crystal, symmetry, system, functional, remark, E_surf [J/m^2], observed
Zr3TlS, Cmcm, (131) facet, r2SCAN+rVV10, -, 1.59, -
V20FeSi4C7, Cmm2, (130) surface, r2SCAN, -, 2.95, -
DyTl3, Pm-3m, (110) facet, r2SCAN, -, 0.69, -
ordered La4Sn0.25Si2.75, P-4, (121) facet, r2SCAN, -, 0.97, -
Ag4CdGe2S7, Cc, (11-1) facet, r2SCAN+rVV10, -, 0.43, -
8H-carborundum, P63mc, (11-20) facet, r2SCAN, -, 3.12, SiC (phase not stated): mean surface energy 2.8 J/m² (ceramic)
Nb3B2, P4/mbm, (211) facet, r2SCAN, -, 3.12, -
MnIrSi, Pnma, (001) facet, r2SCAN, -, 2.04, -
Ag2InGaO4, P-3m1, (10-10) surface, r2SCAN, -, 0.67, -
Sb5Se8, F-43m, (311) facet, r2SCAN+rVV10, -, 0.20, -
Nd2MgSe4, Fd-3m, (100) surface, r2SCAN+rVV10, -, 0.69, -
Li2BaAu3, Cmcm, (130) surface, PBEsol, -, 0.66, -
Fe3CoGa, R-3m, (01-18) facet, r2SCAN+rVV10, -, 2.50, -
KBi2CuS4, Cmc21, (110) facet, r2SCAN, -, 0.34, -
Sr2Pd3Sb3, Immm, (001) facet, r2SCAN, -, 0.71, -
Hg2NiTeO6, R-3, (0001) facet, r2SCAN, may be polar, 1.23, -
cuspidine-type Gd4Ga2O9, -, (20-1) facet, r2SCAN, -, 1.15, -
CuMgInTe3, I-42d, (106) facet, r2SCAN+rVV10, -, 0.51, -
ErAgSn, P63mc, (0001) facet, r2SCAN, -, 1.38, -
CuCr2Te4, Fd-3m, (100) facet, r2SCAN, -, 0.57, -
AgAu5, C2/m, (100) surface, r2SCAN, -, 0.89, -
Pd6CuTe, Fm-3m, (311) facet, r2SCAN, -, 1.26, -
ZrMoP, P-62m, (10-11) facet, r2SCAN, -, 2.52, -
Ta3Se4, P63/m, (10-10) facet, r2SCAN, -, 0.61, -
TaCo2B4, Immm, "(112) facet, without spin polarization", r2SCAN, -, 2.54, -
ordered Hf0.5Zr0.5N, R-3m, (10-17) facet, PBEsol, -, 2.25, -
calcium monoaluminate, Pna21, (100) facet, r2SCAN, perhaps lowered by a distortion, 1.42, -
Ca3MgGe2O8, P21/c, (10-2) facet, r2SCAN, -, 1.01, -
Bi2SbSe, R-3m, (01-15) surface, r2SCAN+rVV10, -, 0.29, -
Rb2NiO2, I4/mmm, (211) facet, r2SCAN+U, -, 0.28, -
ordered In0.125Al0.875Si2O6, P1, (010) facet, r2SCAN+rVV10, -, 0.12, -
Cu2CdSnTeSe3, Cm, (100) facet, r2SCAN+rVV10, -, 0.51, -